Crystal & Symmetry & System & Theory & Only stable charge [e] \\
\hline
zinc-blende CdTe & F-43m & O on Te's site & HSE & 0.00 \\